At the r2SCAN + SOC level, MgHgS₂ in Pmc2₁, no. 26 shows a valence spin splitting of 7 meV, a valence spin splitting coefficient α of 0.32 eV Å and a conduction spin splitting of 0.00 meV.